## Nb-substituted Al(111) (one host atom replaced in the top layer)
BEEF-vdW on rescaled rev-vdW-DF2 geometries results
remark: the same calculation in rev-vdW-DF2 missed its lab check on pure metals
E$_{sub}$ (Nb replacing Al, solid Nb and Al as references): -0.44 eV
segregation energy relative to the equivalent site 4.7 Å below the surface (negative if this site is favored): 0.75 eV

## Ru_Ti defect at a depth of 4.5 Å in Si-terminated C49-TiSi$_{2}$(021), a < c < b setting
RPBE on rescaled rev-vdW-DF2 geometries results
remark: the same calculation in rev-vdW-DF2 missed its lab check on pure metals; the real surface would probably be partly covered by its own adatoms
E$_{sub}$ (Ru replacing Ti, solid Ru and Ti as references): 1.62 eV

## Ta in place of one Co atom 4.0 Å below the ferromagnetic Co(0001) surface
BEEF-vdW on rescaled rev-vdW-DF2 geometries results
remark: the same calculation in rev-vdW-DF2 missed its lab check on pure metals
Ta-for-Co substitutional energy E$_{subst}$ (reference states: pure solid Ta, pure ferromagnetic solid Co): 0.15 eV

## substitutional Rh on one Si site 0.4 Å below the Si-terminated TaSi$_{2}$(10-12) surface
RPBE on rescaled rev-vdW-DF2 geometries results
remark: the same calculation in rev-vdW-DF2 missed its lab check on pure metals
E$_{sub}$ (Rh replacing Si, solid Rh and Si as references): 0.52 eV
segregation energy relative to the equivalent site 4.2 Å below the surface (negative if this site is favored): -0.54 eV

## Pd(100) with one Pd atom 1.9 Å below the surface replaced by Ir
BEEF-vdW on rescaled rev-vdW-DF2 geometries results
remark: the same calculation in rev-vdW-DF2 missed its lab check on pure metals
E$_{sub}$ (Ir replacing Pd, solid Ir and Pd as references): 0.47 eV
segregation energy relative to the equivalent site 3.9 Å below the surface (negative if this site is favored): 0.04 eV

## ScSi(010) slab with one Ag atom substituted at the Si site 0.4 Å below its Sc-terminated surface, lattice parameters c < a < b
RPBE on rescaled rev-vdW-DF2 geometries results
remark: the same calculation in rev-vdW-DF2 missed its lab check on pure metals
E$_{sub}$ (Ag replacing Si, solid Ag and Si as references): 1.33 eV
segregation energy relative to the equivalent site 5.4 Å below the surface (negative if this site is favored): -0.38 eV

## substitutional Sn at a top-layer Si site of the Si/Ti-terminated Ti$_{5}$Si$_{3}$(0001) surface
BEEF-vdW on rescaled rev-vdW-DF2 geometries results
remark: the same calculation in rev-vdW-DF2 missed its lab check on pure metals
E$_{f}$(Sn_Si) with μ_Sn from solid α-Sn and μ_Si from solid Si: 0.34 eV
segregation energy relative to the equivalent site 5.1 Å below the surface (negative if this site is favored): -1.35 eV

## substitutional Pt on the Ta site 0.9 Å below the N-terminated ε-TaN(10-11) surface
r2SCAN+rVV10 on rescaled rev-vdW-DF2 geometries results
remark: the same calculation in rev-vdW-DF2 missed its lab check on pure metals; a host atom moved far off its site
E$_{sub}$ (Pt replacing Ta, solid Pt and Ta as references): 2.26 eV
segregation energy relative to the equivalent site 3.3 Å below the surface (negative if this site is favored): -1.83 eV

## substitutional Ag at a top-layer Si site of the Si/Ti-terminated TiSi(210) surface, b < c < a setting
RPBE on rescaled rev-vdW-DF2 geometries results
remark: the same calculation in rev-vdW-DF2 missed its lab check on pure metals
E$_{sub}$ (Ag replacing Si, solid Ag and Si as references): 1.96 eV
segregation energy relative to the equivalent site 5.0 Å below the surface (negative if this site is favored): -0.50 eV

## substitutional Pt on one Al site 2.9 Å below the Al-terminated NiAl(100) surface
r2SCAN+rVV10 on rescaled rev-vdW-DF2 geometries results
remark: the same calculation in rev-vdW-DF2 missed its lab check on pure metals; the clean slab may be magnetic
E$_{sub}$ (Pt replacing Al, solid Pt and Al as references): 0.25 eV

## Sn in place of one Ni atom in the top plane of the ferromagnetic Ni(100) surface
rev-vdW-DF2 results
remark: this method missed its lab check on pure metals
replacement energy of Ni by Sn, with α-Sn as the Sn source and ferromagnetic solid Ni as the Ni reservoir: -1.82 eV
segregation energy relative to the equivalent site 5.2 Å below the surface (negative if this site is favored): -1.69 eV

## Rh in place of one Pt atom 4.0 Å below the Si-terminated PtSi(011) surface, axes b < a < c
r2SCAN+rVV10 on rescaled rev-vdW-DF2 geometries results
remark: the same calculation in rev-vdW-DF2 missed its lab check on pure metals
E$_{sub}$ (Rh replacing Pt, solid Rh and Pt as references): -0.57 eV

## Ta on Ti's site in amorphous TiB2, mean over sites
RPBE on r2SCAN geometries results
remark: not checked against measurements; a learned potential made the glass
substitutional defect formation energy (bulk Ta and bulk Ti reservoirs): 0.53 eV

## amorphous Ru$_{46}$W$_{28}$N$_{26}$ with one W atom replaced by La, arithmetic mean over sites
DFT (r2SCAN) results
remark: not checked against measurements; a learned potential made the glass; only 2 sites gave a value
substitutional defect formation energy (bulk La and bulk W reservoirs): -0.15 eV

## Sc in place of one Ni atom 0.3 Å below the Ni/Si-terminated NiSi(111) surface, axes b < a < c, Sc relaxes off the site
RPBE on rescaled rev-vdW-DF2 geometries results
remark: the same calculation in rev-vdW-DF2 missed its lab check on pure metals; a host atom moved far off its site
Sc-for-Ni substitutional energy E$_{subst}$ (reference states: pure solid Sc, pure ferromagnetic solid Ni): -0.21 eV

## amorphous Ni$_{50}$Zr$_{50}$ with one Zr atom replaced by Li, arithmetic mean over sites
PBEsol on r2SCAN geometries results
remark: not checked against measurements; a learned potential made the glass; only 2 sites gave a value
substitutional defect formation energy (bulk Li and bulk Zr reservoirs): 0.78 eV

## IrSi(011) slab with one Rh atom substituted at the Ir site 3.5 Å below its Si-terminated surface, axis convention b < a < c
rev-vdW-DF2 results
remark: this method missed its lab check on pure metals
E$_{sub}$ (Rh replacing Ir, solid Rh and Ir as references): -0.36 eV

## Ni in place of one Ru atom 2.3 Å below the Ru(10-11) surface
r2SCAN+rVV10 on rescaled rev-vdW-DF2 geometries results
remark: the same calculation in rev-vdW-DF2 missed its lab check on pure metals
E$_{f}$(Ni_Ru) referenced to solid Ru and FM bulk Ni: 0.61 eV
segregation energy relative to the equivalent site 4.4 Å below the surface (negative if this site is favored): 0.17 eV

## one iridium atom incorporated on the aluminum sublattice of RuAl at 2.1 Å below the Al/Ru-terminated (110) face
r2SCAN+rVV10 on rescaled rev-vdW-DF2 geometries results
remark: the same calculation in rev-vdW-DF2 missed its lab check on pure metals; the slab may have a lower magnetic state
E$_{sub}$ (Ir replacing Al, solid Ir and Al as references): 2.20 eV
segregation energy relative to the equivalent site 4.2 Å below the surface (negative if this site is favored): -0.05 eV

## amorphous Ni$_{55}$W$_{45}$ with one W atom replaced by Pt, arithmetic mean over sites
RPBE on r2SCAN geometries results
remark: not checked against measurements; a learned potential made the glass; only 1 site gave a value
substitutional defect formation energy (bulk Pt and bulk W reservoirs): -0.29 eV

## amorphous Ta$_{50}$N$_{32}$O$_{18}$ with one Ta atom replaced by Hf, arithmetic mean over sites
PBEsol on r2SCAN geometries results
remark: not checked against measurements; a learned potential made the glass
substitutional defect formation energy (bulk Hf and bulk Ta reservoirs): -0.66 eV

## H in place of one Si atom in the top plane of the Mo/Si-terminated tetragonal MoSi2(110) surface, H sits at the side of the vacancy, whose formation is included
rev-vdW-DF2 results
remark: this method missed its lab check on pure metals
E$_{f}$(H_Si) with μ_H = ½ E(H$_{2}$, g) and μ_Si from bulk Si: 0.96 eV
segregation energy relative to the equivalent site 4.5 Å below the surface (negative if this site is favored): -1.31 eV

## amorphous Ru$_{50}$Zr$_{50}$ with one Ru atom replaced by Mg, arithmetic mean over sites
RPBE on r2SCAN geometries results
remark: not checked against measurements; a learned potential made the glass
substitutional defect formation energy (bulk Mg and bulk Ru reservoirs): 0.82 eV

## stepped Rh(211) with one Rh atom at a depth of 4.5 Å replaced by Nb
r2SCAN+rVV10 on rescaled rev-vdW-DF2 geometries results
remark: the same calculation in rev-vdW-DF2 missed its lab check on pure metals; the slab may have a lower magnetic state
E$_{sub}$ (Nb replacing Rh, solid Nb and Rh as references): -1.76 eV

## Zr in place of one Cu atom 1.2 Å below the Cu(110) surface
BEEF-vdW on rescaled rev-vdW-DF2 geometries results
remark: the same calculation in rev-vdW-DF2 missed its lab check on pure metals
E$_{sub}$ (Zr replacing Cu, solid Zr and Cu as references): 0.22 eV
segregation energy relative to the equivalent site 3.7 Å below the surface (negative if this site is favored): -0.23 eV

## amorphous Ru$_{72}$B$_{28}$ with one Ru atom replaced by Hf, arithmetic mean over sites
RPBE on r2SCAN geometries results
remark: not checked against measurements; a learned potential made the glass
substitutional defect formation energy (bulk Hf and bulk Ru reservoirs): -1.15 eV